Simulation summary

At the r2SCAN+U level, the O12Sr3V5 (110) surface (No. 230) (remark: with the H2O split) shows a H2O adsorption energy (ΔE_ads) at a cationic metal or metalloid center of -2.53 eV.